Calculated properties

crystal	space group	functional	E_f [eV/atom]
tetragonal Co₅MnPd₂	I4/mmm	r2SCAN+rVV10	-0.04